Simulation summary

rhombohedral LuOH (space group R-3m); r2SCAN meta-GGA; lowest optical phonon frequency at Γ (imaginary shown as negative): 91.06 cm^-1
monoclinic FePdNi (space group C2/m); EAM (force field) (remark: doubtful: it relaxed to a cell whose proportions differ from the given one's by over 8%); lowest optical phonon frequency at Γ (imaginary shown as negative): 116.7 cm^-1
C22H18Cl2N2Pd (space group P-1), at 6 GPa; rVV10; lowest optical phonon frequency at Γ (imaginary shown as negative): 71.89 cm^-1
TaSSe, sheet, +1% uniaxial strain along a shortest lattice vector; PET-OMat-S (machine-learned potential); lowest optical phonon frequency at Γ (imaginary shown as negative): 156.2 cm^-1
trigonal HfZrCo$_{4}$ (space group P-3m1); MACE-MPA-0 (machine-learned potential); lowest optical phonon frequency at Γ (imaginary shown as negative): 64.49 cm^-1
monoclinic Te$_{2}$O$_{2}$SeS (space group Pm); rev-vdW-DF2 (remark: doubtful: it relaxed to a cell whose proportions differ from the given one's by over 8%); lowest optical phonon frequency at Γ (imaginary shown as negative): 12.27 cm^-1; E$_{onset}$ (α = 10 μm⁻¹): 1.837 eV; reflectance at 589 nm: 46.83 %; RI at 589 nm: 4.990; k (589 nm): 1.289; RI at 193 nm: 1.040
monoclinic C$_{14}$H$_{8}$S$_{6}$ (space group P2$_{1}$/c), at 4 GPa; HSE06+D3(BJ) (remark: doubtful: the cell isn't fully relaxed); lowest optical phonon frequency at Γ (imaginary shown as negative): 22.46 cm^-1
monoclinic C$_{10}$Cl$_{8}$ (space group P2$_{1}$/c); r²SCAN+D3(BJ); lowest optical phonon frequency at Γ (imaginary shown as negative): 18.70 cm^-1